First-principles data

With r2SCAN, we obtain for Ti2NbSn (space group Fm-3m) a DOS within ~0.4 eV of EF of 0.725 states/eV per atom.
With PBEsol, we obtain for a thin (100)-oriented layer of platinum monoboride (thickness ≈ 8 Å) a WF of 5.2 eV.